compound & theory & remark & SD of ε(0/-2) over sites next to voids [eV] & SD of ε(0/-1) over sites next to voids [eV] & SD of ε(-1/-2) over sites next to voids [eV] \\
\hline
molecular O$_{2}$ at an interstitial site in a-InGaZnO$_{4}$ & DD-PBE0 & a learned potential made the glass; not checked against measurements, and a related check on crystals missed & 0.18 & 0.39 & 0.20 \\